Calculated properties

We ran transition-state theory on HSE06-D3(BJ)//r2SCAN+rVV10 on MoOF4 adsorbed on a full inhibitor layer of (dimethylamino)trimethylsilane (bound by SiMe3(NMe2) + H* → SiC3H9* + C2H7N; 2.7 per nm²), less one molecule per cell, on a-Al2O3 with an OH site density of 7.2 sites/nm² (lateral cell area 1.11 nm², under 10 Pa of gas) (remark: not checked against measurements; one patch of a glass that a learned potential made; the slab has a lower form; with estimated vibrations) and found that its log10 of the equilibrium fractional coverage by the intact molecule, ignoring reactions (400 °C) is -2.6. When tricarbonyl(1,3-cyclohexadiene)ruthenium adsorbed on a full inhibitor layer of trimethoxy(propyl)silane (bound by Si(nPr)(OMe)3 + H* → SiC5H13O2* + CH4O; 2.8 per nm²), less one molecule per cell, on amorphous SiO2 with 4.1 OH per nm² (1.45 nm² cell, gas at 10 Pa) is calculated with transition-state theory on ωB97M-V//r2SCAN+rVV10 (remark: not checked against measurements; one patch of a glass that a learned potential made; the slab has a lower form; with estimated vibrations), the log10 of the equilibrium fractional coverage by the intact molecule, ignoring reactions (250 °C) is -7.6. When (cyclopentadienyl)tris(dimethylamido)hafnium adsorbed on a full inhibitor layer of 2,2,6,6-tetramethyl-3,5-heptanedione (enol) (bound by Hthd → C11H19O2* + ½ H2; 1.9 per nm²), less one molecule per cell, on clean Ru(0001) surface (lateral cell area 1.57 nm², under 10 Pa of gas) is calculated with transition-state theory on rev-vdW-DF2//r2SCAN+rVV10 (remark: not checked against measurements; with estimated vibrations), the log10 of the equilibrium fractional coverage by the intact molecule, ignoring reactions (250 °C) is -0.9. We ran transition-state theory on rev-vdW-DF2//r2SCAN+rVV10 on Hf(NO3)4 adsorbed on a full inhibitor layer of acetylacetone (enol) (bound by Hacac + NH2* → C5H7O2* + NH3; 3.4 per nm²), less one molecule per cell, on amorphous Si3N4 with surface densities of 4.3 NH2 and 4.3 NH per nm² (lateral cell area 1.16 nm², under 10 Pa of gas) (remark: not checked against measurements; one patch of a glass that a learned potential made; the slab has a lower form; with estimated vibrations) and found that its log10 of the equilibrium fractional coverage by the intact molecule, ignoring reactions (250 °C) is -2.7. When MoCl5 adsorbed on a full inhibitor layer of butanethiol (bound by BuSH → C4H9* + S* + ½ H2; 2.7 per nm²), less one molecule per cell, on clean W(110) surface (lateral cell area 1.48 nm², under 10 Pa of gas) is calculated with transition-state theory on optB88-vdW//r2SCAN+rVV10 (remark: not checked against measurements; with estimated vibrations), the log10 of the equilibrium fractional coverage by the intact molecule, ignoring reactions (400 °C) is 0.0. We ran transition-state theory on r2SCAN+rVV10 on tricarbonyl(trimethylenemethane)ruthenium adsorbed on a full inhibitor layer of trichloro(propyl)silane (bound by Si(nPr)Cl3 → SiC3H7Cl2* + Cl*; 2.0 per nm²) on clean Cu(111) surface (lateral cell area 1.48 nm², under 10 Pa of gas) (remark: not checked against measurements; with estimated vibrations) and found that its log10 of the equilibrium fractional coverage by the intact molecule, ignoring reactions (250 °C) is -9.0. When tricarbonyl(2,3-dimethylbutadiene)ruthenium adsorbed on a full inhibitor layer of butanal (bound by butanal → C4H7O* + ½ H2; 5.6 per nm²), less one molecule per cell, on bare TiN(100) surface (lateral cell area 1.78 nm², under 10 Pa of gas) is calculated with transition-state theory on r2SCAN+rVV10 (remark: not checked against measurements; its electronic state is in doubt; with estimated vibrations), the log10 of the equilibrium fractional coverage by the intact molecule, ignoring reactions (250 °C) is -9.3. When tetrakis(dimethylamido)hafnium adsorbed on a full inhibitor layer of ethanethiol (bound by EtSH + OH* → C2H5S* + H2O; 3.3 per nm²) on amorphous HfO2 with 6.7 OH per nm² (1.19 nm² cell, gas at 10 Pa) is calculated with transition-state theory on rev-vdW-DF2//r2SCAN+rVV10 (remark: not checked against measurements; one patch of a glass that a learned potential made; with estimated vibrations), the log10 of the equilibrium fractional coverage by the intact molecule, ignoring reactions (250 °C) is -16.0.